DFT results

Q: What does LDA give for ordered Ba₀.₅Sr₀.₅ZrO₃ (P4/mmm) (remark: doubtful: it includes the strain energy of another functional's geometry)?
A: The relative total energy (Amm2 phase taken as zero) is 0.12 meV atom⁻¹.

Task: estimate the WC result for tetragonal perovskite BTO (remark: doubtful: it includes the strain energy of another functional's geometry).
Answer: relative total energy (Amm2 phase taken as zero) 0.72 meV atom⁻¹

Task: estimate the GGA-PBEsol result for PZO (Pnma).
Answer: relative total energy (Amm2 phase taken as zero) -3.52 meV atom⁻¹

Task: estimate the MACE-MPA-0 (machine-learned potential) result for CoFe (Cmmm).
Answer: relative total energy (Amm2 phase taken as zero) -3.97 meV atom⁻¹

Task: estimate the LDA+U result for ordered PbZr₀.₅Ti₀.₅O₃ (P4mm) (remark: doubtful: it includes the strain energy of another functional's geometry).
Answer: relative total energy (Amm2 phase taken as zero) -10.84 meV atom⁻¹

Q: What does TPSS give for Sr₂ZrSnO₆ (P4/mmm) (remark: doubtful: it includes the strain energy of another functional's geometry)?
A: The relative total energy (Amm2 phase taken as zero) is -0.05 meV atom⁻¹.

Task: estimate the GGA-PBEsol result for STO (P4mm).
Answer: relative total energy (Amm2 phase taken as zero) 0.05 meV atom⁻¹

Q: What does r²SCAN give for ordered SrZr₀.₅Ti₀.₅O₃ (P4mm)?
A: The relative total energy (Amm2 phase taken as zero) is 6.59 meV atom⁻¹.